Calculated properties

compound	symmetry	case	functional	remark	thermoelectric power at 300 K and a carrier density of 1e+18 cm⁻³ [μV K⁻¹]	thermoelectric power at 300 K and a carrier density of 1e+19 cm⁻³ [μV K⁻¹]	thermoelectric power at 300 K and a carrier density of 1e+20 cm⁻³ [μV K⁻¹]	thermoelectric power at 300 K and a carrier density of 1e+21 cm⁻³ [μV K⁻¹]
tetragonal ZrBaO₃	I4/mcm	electron transport	r2SCAN with spin–orbit coupling	-	-522	-327	-157	-51
Sr-åkermanite (MgSr₂Si₂O₇)	-	p-type conduction	HSE06 with spin–orbit coupling	-	759	560	363	170
triclinic C₁₈H₁₅AgN₄O₄	P1̄	electron transport	HSE06 with spin–orbit coupling	The electrons are so heavy that they may hop rather than move in bands, which the calculation assumes	-743	-544	-345	-139
monoclinic MgSb₄Se₇	C2/m	p-type conduction	r2SCAN with spin–orbit coupling	The undoped crystal's own electrons and holes change the coefficient by 10 μV/K or more up to 10¹⁸ per cm³ at 600 K and up to 10¹⁹ at 900 K, and the second set's often at heavier doping and lower temperature too. Those values, of which some even have their sign reversed, hang on the gap, and on giving electrons and holes the same relaxation time. r2SCAN usually makes a gap too narrow. HSE06 gives these bands a gap of 0.58 eV	507	330	195	66
monoclinic HfCaGe₂O₇	C2	p-type conduction	HSE06 with spin–orbit coupling	-	665	467	276	123
tetragonal SnNa₄S₄	P4̄2₁c	p-type conduction	r2SCAN with spin–orbit coupling	-	606	408	218	76
hexagonal PbAgNd	P6₃mc	electron transport	r2SCAN with spin–orbit coupling	The undoped crystal's own electrons and holes change the coefficient by 10 μV/K or more up to 10²¹ per cm³ at 300 K, up to 10²¹ at 600 K and up to 10²¹ at 900 K, and the second set's often at heavier doping and lower temperature too. Those values hang on the overlap, and on giving electrons and holes the same relaxation time. r2SCAN can close a real gap. In the DFT code and without spin-orbit coupling, HSE06 gives these bands no gap	-21	-22	-23	-24
yavapaiite-type BaSnP₂O₈	-	p-type conduction	HSE06 with spin–orbit coupling	-	660	463	271	107
orthorhombic Ba₃SeS₂	Immm	p-type conduction	r2SCAN with spin–orbit coupling	-	595	399	224	97
tetragonal CuNa₅O₂S	P4/mmm	electron transport	HSE06 with spin–orbit coupling	-	-421	-229	-80	-49
orthorhombic AlInZnF₆	Imma	electron transport	HSE06 with spin–orbit coupling	-	-602	-405	-216	-83
orthorhombic CuAgS	Cmcm	p-type conduction	HSE06 with spin–orbit coupling	-	448	254	95	49